{"compound": "a-GaZnO (Ga:Zn = 5:1)", "system": "O atom (of a hydroxyl; neighbours Ga at 1.90 Å (which has 4 O), Ga at 2.01 Å (5 O); H at 1.001 Å; 1.0 Å from the defect) at interstitial H (charge -1; as a hydroxyl; nearest metals Ga at 2.3 Å, Ga at 2.4 Å, Ga at 2.6 Å, Zn at 2.7 Å and Ga at 3.1 Å)", "method": "HSE06 ΔSCF on r2SCAN geometries", "remark": "a learned potential made the glass; metals trap two of the electrons; without the cell's charged background, about 0.2 eV higher per unit of positive charge", "O 1s core-level shift (CLS) from the mean O binding energy in the pristine film [eV]": 0.68}
{"compound": "P-doped Σ11(113)[1-10] symmetric tilt grain boundary in bcc Mo", "system": "1.01 solutes per nm² of boundary", "method": "r²SCAN", "remark": "this method missed its lab check", "minimum segregation energy over all sites, relative to the most stable bulk Mo site (negative if bound) [eV]": -2.22}
{"compound": "reaction H2* → 2 H* on Al-terminated Al3Ti(110) precovered with 8.6 CH3 per nm²", "system": "in-plane cell area 1.4 nm²", "method": "optB88-vdW//rev-vdW-DF2", "remark": "not checked against measurements; the surface itself rearranges; the layer rearranges into a lower form than its reference; the layer has a lower arrangement that the search missed; the layer is metastable", "reaction energy with each species adsorbed separately [eV]": -0.44}
{"compound": "non-polar orthorhombic Hf0.5Zr0.5O2 (space group Pbcn) co-doped with 3.12 cat.% Si and 3.12 cat.% Ce", "system": "no applied stress, one SQS realization with cell contents Hf15Zr15SiCeO64", "method": "r2SCAN+rVV10", "remark": "not checked against measurements", "min(apc, bpc, cpc) [Å]": 4.962, "intermediate pseudo-cubic cell parameter [Å]": 5.176, "longest edge of the pseudocubic cell [Å]": 5.632}